compound	space group	case	functional	result
tetragonal MnBeSe$_2$	No. 122	-	HSE06	electron effective mass 0.82 electron masses
A15 Nb3Sn	Pm-3n	-2% biaxial strain in the (110) plane	r²SCAN	energy relative to the unstrained cell 6.636 meV/atom; mean in-plane stress, positive in tension -4.335 GPa
rhombohedral Al$_2$Cd$_3$Se$_6$	No. 146	-	r²SCAN	calculated band gap 1.97 eV
tetragonal CoIrZr$_2$	No. 123	-	PBEsol+DMFT	largest lasting moment of a d shell in the paramagnet 0.860 μB; largest instantaneous moment of a d shell 1.586 μB; mass enhancement of the quasiparticles 2.124
trigonal Sn$_4$CuAuPd$_2$	No. 164	-	PET-OMat-S (machine-learned potential)	shear modulus (Hill average) 18.99 GPa; Young's modulus (Hill average) 53.10 GPa; elastic constant C11 98.40 GPa; elastic constant C12 81.78 GPa; elastic constant C13 73.29 GPa; elastic constant C33 130.6 GPa
hexagonal Mg$_2$NbZr$_3$C$_2$	No. 187	-	r²SCAN	density of states within about 0.4 eV of the Fermi level 0.624 states/eV per atom; energy relative to the P3m1 order with 17% unlike pairs -6.695 meV/atom
rhombohedral SbInPAs	No. 160	P = 4 GPa	SCAN	density of states within about 0.2 eV of the Fermi level 0.214 states/eV per atom; mean Fermi velocity 5.741 10⁵ m/s
rhombohedral CaGeSe$_2$O$_8$	No. 166	-	GGA-PBEsol	hole mass (harmonic mean over directions) 1.399 m_e
orthorhombic Fe$_2$MoB$_4$	No. 71	-2% equibiaxial strain in (001)	GGA-PBEsol	density of states within about 0.2 eV of the Fermi level 0.521 states/eV per atom; spin polarisation near the Fermi level -60.82 %; largest spin moment on one atom 0.723 μB; energy relative to the unstrained cell 13.69 meV/atom; mean in-plane stress, positive in tension -13.84 GPa
orthorhombic Al$_2$InP$_2$As	No. 44	-	HSE06	formation energy -0.56 eV per atom
monoclinic Ge$_4$SeTe$_3$	No. 6	-	PET-MAD-S 1.6 (machine-learned potential)	bulk modulus 31 GPa
orthorhombic PdHf	No. 51	with the lattice vectors of TiPd	r²SCAN	mean distance to the nearest neighbour 2.728 Å; mean distance from the Hf site to its 12 nearest neighbours 2.812 Å